First-principles data

compound, case, functional, ⁹¹Zr quadrupole coupling constant CQ [MHz], local spin population from Voronoi analysis [electrons]
m-ZrO2, "complex of a substitutional titanium impurity at the zirconium site and a native oxygen interstitial, charge +1, spin 1/2, about C1 symmetry, nucleus: Zr with 8 O at 2.05 to 2.78 Å, 2.78 Å from the atom with the most spin", r2SCAN on HSE06 geometries, -38.6, -0.003